Calculated properties

amorphous In-Ga oxide (In:Ga = 2:1), O atom (bonded to 3 Ga; 3.00 Å from the defect) at an O vacancy (charge +2; the missing O was bonded to 3 In and 1 Ga; nearest metals Ga at 1.8 Å, In at 2.1 Å, In at 2.1 Å, In at 2.6 Å and Ga at 3.8 Å) / LAK on r2SCAN geometries (remark: such values missed their lab check; a learned potential made the glass; includes a lasting rearrangement of the glass) / quadrupole coupling C_Q of ¹⁷O 5.56 MHz
amorphous In-Ga-Zn oxide (In:Ga:Zn = 10:1:1), O atom (bonded to 3 In; 3.56 Å from the defect) at an O vacancy holding one H (charge -1; as H on metal; the missing O was bonded to 3 In and 1 Ga; nearest metals In at 1.8 Å, Ga at 1.9 Å, In at 2.4 Å, In at 2.8 Å and In at 3.4 Å) / r2SCAN meta-GGA (remark: such values missed their lab check; a learned potential made the glass; it may ionize in a larger cell; metals trap two of the electrons, and in HSE06 such forms are almost never as stable as charge +1) / quadrupole coupling C_Q of ¹⁷O 5.50 MHz / field-gradient asymmetry η 0.31
a-InZnO (In:Zn = 5:1), O atom (bonded to 4 In; 3.31 Å from the defect) at interstitial H (charge -1; as H on metal; nearest metals Zn at 1.8 Å, In at 2.0 Å, In at 3.3 Å, In at 3.3 Å and In at 3.4 Å) / r2SCAN meta-GGA (remark: such values missed their lab check; a learned potential made the glass; usually not the lowest form at this charge) / quadrupole coupling C_Q of ¹⁷O -1.97 MHz / field-gradient asymmetry η 0.56
amorphous-phase Ga2O3, O atom (bonded to 3 Ga; 3.15 Å from the defect) at an O vacancy holding two H (charge +2; as one H on metal and a hydroxyl; the missing O was bonded to 3 Ga; nearest metals Ga at 1.8 Å, Ga at 1.9 Å, Ga at 2.3 Å, Ga at 3.0 Å and Ga at 3.7 Å) / LAK on r2SCAN geometries (remark: such values missed their lab check; a learned potential made the glass) / quadrupole coupling C_Q of ¹⁷O 4.26 MHz